Simulation summary

[r²SCAN] CCa4I4 [I4/mmm], at p = 1.5 GPa: relative change in volume ΔV/V0 = -3.718 %
[RPBE] hafnium tantalum vanadium silicide (HfTaV2Si4) [Pmmm] (remark: doubtful: it includes the strain energy of another functional's geometry): ΔHf = -0.2 eV per atom
[HSE03] Zr4S3Se5 [P3m1]: computed Eg (direct) = 1.466 eV
[optB86b-vdW] silver magnesium gallium selenide (AgMg2GaSe4) [Pmn21], +2.4% (010) biaxial strain: conduction-band effective mass = 0.14 m_0